First-principles data

1. gallium niobate (GaNbO$_4$) in P2/c, neutral oxygen vacancy, Wyckoff position 4g (0.27, 0.39, 0.42), O-rich limit: r2SCAN meta-GGA formation energy before geometry optimization 5.83 eV, ΔM$_{tot}$ 0.0 μB
2. ordered Cd$_{0.125}$Zn$_{0.875}$Se in F$\bar{4}$3m, neutral zinc vacancy, Wyckoff position 24g (0.0, 0.25, 0.25), Zn-rich limit: r2SCAN meta-GGA formation energy before geometry optimization 3.88 eV
3. hexagonal Li2O2 in P63/mmc, neutral Li vacancy, site 2c at 1/3 2/3 0.25, Li-rich: r2SCAN meta-GGA formation energy before geometry optimization 4.13 eV, ΔM$_{tot}$ 1 μB
4. SnBa$_3$P$_3$ in P2$_1$/c, neutral barium vacancy, lattice site 4e, (x, y, z) = (0.23, 0.57, 0.2), at the Ba-rich chemical potential: r2SCAN+rVV10 formation energy before geometry optimization 4.54 eV, ΔM$_{tot}$ 0.0 μB
5. CuHg2AlS4 in I-4, neutral Hg vacancy, site 2c at 0 0.5 0.25, Hg-rich: r2SCAN meta-GGA formation energy before geometry optimization 1.78 eV
6. tetragonal zircon BVO in I4$_1$/amd, neutral bismuth vacancy, Bi-rich: r2SCAN meta-GGA formation energy before geometry optimization 9.97 eV, ΔM$_{tot}$ 1 μB
7. NiAs-type SnIr in P6$_3$/mmc, neutral iridium vacancy, Ir-rich: r2SCAN meta-GGA formation energy before geometry optimization 0.84 eV, ΔM$_{tot}$ 0.0 μB
8. Y$_4$C$_7$ in P2$_1$/c, neutral yttrium vacancy, lattice site 4e, (x, y, z) = (0.05, 0.16, 0.16), at the Y-rich chemical potential: r2SCAN meta-GGA formation energy before geometry optimization 7.81 eV
9. MgTe in F-43m, neutral Mg vacancy, Mg-rich: r2SCAN+rVV10 formation energy before geometry optimization 4.62 eV, ΔM$_{tot}$ 2 μB
10. rock-salt MnN in Fm-3m, neutral N vacancy, N-rich: r2SCAN meta-GGA formation energy before geometry optimization 0.92 eV, ΔM$_{tot}$ 0.0 μB
11. anti-ThCr2Si2-type BiLa$_2$O$_2$, neutral oxygen vacancy, O-rich: r2SCAN meta-GGA formation energy before geometry optimization 6.52 eV
12. lanthanum nickel borocarbide (LaNi$_2$B$_2$C) in I4/mmm, neutral lanthanum vacancy, La-rich: r2SCAN meta-GGA formation energy before geometry optimization 4.71 eV, ΔM$_{tot}$ 0.0 μB
13. scheelite scandium vanadate, neutral vanadium vacancy, V-rich: r2SCAN meta-GGA formation energy before geometry optimization 16.39 eV, ΔM$_{tot}$ 1 μB
14. CuNiBa$_2$P$_2$ in P$\bar{6}$m2, neutral nickel vacancy, Ni-rich: r2SCAN meta-GGA formation energy before geometry optimization 0.78 eV, ΔM$_{tot}$ 0.0 μB
15. ScY$_5$N$_6$ in C2/m, neutral scandium vacancy, Sc-rich: r2SCAN meta-GGA formation energy before geometry optimization 11.32 eV
16. BNGS (Ba$_3$Ga$_3$NbSi$_2$O$_{14}$) in P321, neutral niobium vacancy, Nb-rich: r2SCAN meta-GGA formation energy before geometry optimization 18.61 eV, ΔM$_{tot}$ 1 μB